{"formula": "CHC adsorbed on Ru(0001) with an O precoverage of 11.8 nm⁻²", "case": "1.02 nm² of surface per periodic cell", "xc": "rev-vdW-DF2", "d_min(C–Ru), adsorbate C to surface Ru [angstrom]": 1.92, "carbon–carbon bond length in the adsorbate [angstrom]": 1.33, "d(C–H) in the adsorbate [angstrom]": 1.09}